Simulation summary

bulk diffusion of F in W by RPBE (remark: the same calculation in r2SCAN missed its lab check) -> ΔE_m, F interstitial 0.33 eV